DFT results

Formula  Symmetry  System  Theory  Theoretical Eg [eV]  measured
TaTi₂S₂Se₄  P3m1  -  r2SCAN+rVV10  0.00  -
SnGe₈Si₃  P3m1  -  revPBE0  0.87  -
PaRu₂In  Fm3̄m  (001) biaxial strain, ε = -1.6%  GGA-PBEsol  0.00  -
chalcopyrite MgGeP₂  -  (001) biaxial strain, ε = +3%  SCAN  1.44  unstrained MgGeP2 (sphalerite, F-43m): band gap = 2.0 eV